Calculated properties

PBE0-D3(BJ)/SMD//B3LYP-D4 run on Ge(OH)3-OSi(OH)3 + OH⁻ reaction (aqueous, Ge-O cleavage, SiGe oxide cluster model), 3 additional explicit water molecules, 1 M etchant, associative mechanism (remark: this method missed its lab check) finished: ΔG_RC relative to isolated reactants (T = 25 °C) = -30.6 kJ mol⁻¹, Gibbs free energy difference ΔG at 25 °C of transition state 1 (Ge-O formation accompanied by H transfer) with respect to the sum of the isolated reactants = -11.4 kJ mol⁻¹, Gibbs free energy change for forming the intermediate adduct from the separated reactants at 25 °C = -31.1 kJ mol⁻¹, Gibbs free energy of TS2 (Ge–O bond cleavage) relative to the separated reactants at 25 °C = -4.5 kJ mol⁻¹, free energy of the product complex with respect to the isolated reactants at 25 °C = -23.1 kJ mol⁻¹
rev-vdW-DF2 run on CH3C* on tetragonal MoSi2(110) (Mo/Si termination) finished: net atoms-in-molecules (AIM) charge of the adsorbate = -1.62 e, Δφ on adsorption at 1.25 nm² per adsorbate = -0.12 eV, largest harmonic frequency of the adsorbed species = 2968 cm⁻¹
r2SCAN-D4//ωB97X-D3(BJ) run on gaseous Fe(NO), name: nitrosyliron (remark: not checked against measurements) finished: anion vertical electron detachment energy (VEDE) = 1.32 eV
scalar-relativistic LDA run on pair of neutral Zn and Ga atoms in vacuum, lowest state found, E(AB) − E(A) − E(B) (remark: not checked against measurements) finished: interaction energy at a separation of 0.25 Å = 9542.6 eV, interaction energy at a separation of 0.3 Å = 6254.8 eV, interaction energy at a separation of 0.35 Å = 4191.2 eV, interaction energy at a separation of 0.4 Å = 2830.6 eV, interaction energy at a separation of 0.45 Å = 1982.1 eV, interaction energy at a separation of 0.5 Å = 1437.9 eV
rev-vdW-DF2//r2SCAN+rVV10 run on clean (110) facet of Mo, reaction Mo(NMe2)4 → C8H23MoN4* + H* (by C-H scission; Mo(NMe2)4 = tetrakis(dimethylamido)molybdenum) at a full inhibitor layer of acetylacetone (enol) (bound by Hacac → C5H7O2* + ½ H2; 3.3 per nm²), 1.54 nm² supercell (remark: not checked against measurements; an unconfirmed saddle) finished: transition-state energy relative to the separated reactants = 1.65 eV, activation barrier from the adsorbed state = 2.26 eV, ΔE_TS, inhibited minus uninhibited surface, each at its best site = 5.18 eV
PBEsol (partly with r2SCAN force constants) + T-matrix and Boltzmann transport run on diamond-cubic Ge in Fd-3m, Mo on Ge's site, neutral, 2 unpaired electrons, 1e20 defects/cm³, 300 K, relaxation-time approximation (remark: the same calculation in r2SCAN missed its lab check; leaves out scattering by the defect's spin or reorientation; from a small supercell, whose images affect the defect strongly; the host's gap nearly or wholly closes in this functional) finished: phonon frequency at 50% cumulative lattice thermal conductivity = 0.95 THz, cutoff phonon mean free path for 50% accumulation of κ_lat = 690 nm
r2SCAN meta-GGA run on amorphous In-Ga-Zn oxide (In:Ga:Zn = 1:1:2), O atom (bonded to 2 In and 1 Zn; to 2 In and 2 Zn without the defect; 3.64 Å from the defect) at an O vacancy (charge +2; the missing O was bonded to 2 Ga and 1 Zn; nearest metals Ga at 1.7 Å, Zn at 1.9 Å, Ga at 1.9 Å, Zn at 3.3 Å and In at 3.3 Å) (remark: not checked against measurements; a learned potential made the glass; the structure isn't a minimum in HSE06; includes a lasting rearrangement of the glass; without the cell's charged background, about 0.2 eV higher per unit of positive charge; with the core hole its sign may differ) finished: O 1s binding energy shift without final-state effects, relative to the O average in the defect-free film = -0.50 eV, initial-state O 1s core-level binding energy shift relative to the same atom in the defect-free structure = -0.28 eV
RPBE on r2SCAN+rVV10 geometries run on wurtzite-phase Al0.86Sc0.14N(0001) layer between two copper (111) contacts held at the same potential, thickness 8 cation planes, cation-ordered alloy (zigzag chains of the less abundant cation), fcc-Cu strained in plane to the ferroelectric, atomically sharp interfaces, monodomain (remark: not checked against measurements) finished: out-of-plane internal field E_int in the film (positive if parallel to the polarization) = -0.5 MV/cm
r2SCAN meta-GGA run on amorphous mixed oxide of indium, gallium and zinc in the atomic proportions 1:3:2, O atom (bonded to 2 Ga and 1 Zn; 2.64 Å from the defect) at interstitial H (charge +1; as a hydroxyl; nearest metals Zn at 2.4 Å, Zn at 2.5 Å, Ga at 2.6 Å, Zn at 2.7 Å and In at 2.7 Å) (remark: such values missed their lab check; a learned potential made the glass) finished: oxygen-17 quadrupolar coupling C_Q = 4.63 MHz, asymmetry parameter η of the electric field gradient tensor = 0.60
ωB97M-V//ωB97X-D3(BJ) run on AsCl2(SH)⁻(g) → AsCl2⁻(g) + SH(g) (remark: not checked against measurements; a ground state's spin is unsure) finished: 0 K dissociation energy = 2.53 eV
ωB97X-D3(BJ) run on gaseous Ge(OEt)2⁺, doublet, rearranged, cation of: diethoxogermanium finished: stockholder (Hirshfeld) charge on Ge = 0.65 e, net Hirshfeld spin population at the Ge site = 0.03
r2SCAN meta-GGA run on LiTaO3 in R3c, LiNbO3-type structure, in uniaxial strain normal to (0001), lateral lattice held (remark: past the first instability in r2SCAN) finished: Ta-O bond length (most elongated bond of this type) under a tensile strain of 18.8% = 2.396 Å, Ta-O bond length (most elongated bond of this type) under a tensile strain of 19.1% = 2.403 Å, Ta-O bond length (most elongated bond of this type) under a tensile strain of 19.5% = 2.412 Å, Ta-O bond length (most elongated bond of this type) under a tensile strain of 21% = 2.450 Å
LC-ωPBE-D3(BJ)/SMD//B3LYP-D4 run on reaction of the OH⁻ anion with SiHF2–GeH3 (model compound for SiGe) that cleaves the Si–Ge linkage in water, 3 additional explicit water molecules, 1 M etchant, associative mechanism (remark: this method missed its lab check) finished: ΔG_RC relative to isolated reactants (T = 25 °C) = 36.0 kJ mol⁻¹, G_rel of the 1st intermediate (adduct, T = 25 °C, referenced to separated reactants) = -53.9 kJ mol⁻¹, Gibbs free energy of TS2 (Si–Ge bond cleavage) relative to the separated reactants at 25 °C = -2.7 kJ mol⁻¹, free energy of intermediate 2, with the bond cleaved and a new group on the centre, relative to the isolated reactants at 25 °C = -23.2 kJ mol⁻¹, free energy of the H-transfer transition state TS3 relative to the isolated reactants at 25 °C = -27.7 kJ mol⁻¹, free energy of the product complex with respect to the isolated reactants at 25 °C = -149.0 kJ mol⁻¹
r2SCAN+rVV10 run on amorphous SiO2 surface with 4.1 OH groups per nm², gain peak (mostly the antisymmetric C-H stretch of CH3 bonded to C) in the infrared difference spectrum (after less before, reacting groups only, field normal to the surface, 20 cm-1 line width) of the step O-H* + Si(nPr)Cl3 → O-Si(nPr)Cl2* + HCl, cell area 1.5 nm² (remark: such values missed their lab check in r2SCAN+rVV10; one small patch, and a learned potential made the glass; the product may have lower forms) finished: harmonic normal-mode frequency = 3099 cm⁻¹
r2SCAN+rVV10 run on adsorbed MoO2Cl2 on an isolated S-deficient MoS2 monolayer, one out of every 16 upper-face S atoms being absent, adsorbed without dissociation, 0.72/nm² (remark: at best metastable, as a reacted form is lower in r2SCAN+rVV10) finished: min. nonbonded d(Mo···S), Mo in adsorbate, S in surface = 3.53 Å, largest-magnitude change in Mo-Cl bond length on adsorption (signed) = 0.007 Å, largest-magnitude change in Mo-O bond length on adsorption (signed) = 0.004 Å
r2SCAN + transition-state theory with a kT/h prefactor run on regular Si-N bond near the interface of nitrided SiO2 on Si(001), 1.5 Å into the amorphous SiO2 from interface 1, total charge 0, reaction: Si-N + H2 → Si-H + H-N (remark: one path at one site in one model; may include a change elsewhere in the stack; the reactants have a lower arrangement; not checked against measurements) finished: log10(k_f/s⁻¹) with zero-point energy correction at 125 °C = -11.5, log10(k_f/s⁻¹) with zero-point energy correction at 400 °C = -1.3
HISS run on c-Si, nitrogen at an interstitial site neighboring substitutional antimony, M_tot = 0 μ_B at q = +2, M_tot = 1 μ_B at q = +1 (remark: such barriers missed their lab check, and real ones can be far lower) finished: classical thermal barrier for hole capture from the 1D configuration-coordinate model, starting charge state +1 = 0.03 eV, E_b (Marcus), hole capture, q = +1 = 0.04 eV
r2SCAN meta-GGA run on amorphous In-Zn oxide (In:Zn = 1:1), H atom (neighbours Zn at 1.65 Å (which has 3 O), In at 1.94 Å (5 O); nearest O at 2.43 and 2.53 Å) at interstitial H (charge -1; as H on metal; nearest metals Zn at 1.6 Å, In at 1.9 Å, Zn at 2.4 Å, Zn at 2.7 Å and In at 2.8 Å) (remark: such values missed their lab check, which had only other elements; a learned potential made the glass; usually not the lowest form at this charge) finished: ²H QCC (C_Q) = 0.048 MHz, asymmetry parameter η of the electric field gradient tensor = 0.54
r2SCAN+rVV10//rev-vdW-DF2 run on the reaction CHC(C)O* → CCO* + CH* on Ir(211) (remark: not checked against measurements) finished: ΔE of reaction with adsorbates at infinite separation = -0.06 eV
DFT (PBEsol) run on GaN in P63mc, wurtzite structure, in shear on (10-10) along [-12-10], other stresses relaxed finished: shear stress (true) at 21% applied shear strain = 17.8 GPa, shear stress (true) at 24.5% applied shear strain = 18.9 GPa, shear stress (true) at 28% applied shear strain = 19.2 GPa, shear stress (true) at 31.5% applied shear strain = 18.5 GPa
r2SCAN+rVV10 run on initially bare Al(100), after adsorbing 18.9 O per nm², reaction H2O(g) → O(surface) + H2(g), 1.27 nm² cell (remark: this method missed its lab check; a rebuilt layer, which a real surface needn't reach) finished: cumulative average reaction energy up to this coverage, starting from zero = -2.67 eV
rev-vdW-DF2//r2SCAN+rVV10 run on Br-adsorbed NiAl(110) (θ = 4.3 Br/nm², initially adsorbate-free surface), reaction HBr(g) → Br(surface) + 1/2 H2(g), 0.92 nm² surface cell (remark: r2SCAN+rVV10 missed its lab check) finished: cumulative average reaction energy up to this coverage, starting from zero = -1.26 eV
HSE06 hybrid DFT run on an O vacancy in amorphous InGaZnO4, mean over 4 sites with 1 In + 1 Ga + 2 Zn around the O site, Fermi level at the conduction band minimum, against ½O2 (remark: a learned potential made the glass; not checked against measurements) finished: formation energy at charge +2 = 2.95 eV
r2SCAN+rVV10 run on layered hexagonal (held flat) AlN with Zn on 6.25% of the cation sites and Mo on 2.08% of the cation sites, stress-free, one quasi-random Al44Zn3MoN48 cell (remark: not checked against measurements) finished: relative energy (wurtzite phase = 0) = 205.6 meV per formula unit